Calculated properties

Crystal & Case & Functional & E$_{ZPE}$ [eV] \\
\hline
gaseous InOF⁻ & doublet, anion of: fluorooxoindium & ωB97X-D3(BJ) & 0.064 \\
gaseous SiMe2(OEt) & name: ethoxodimethylsilicon & ωB97X-D3(BJ) & 3.946 \\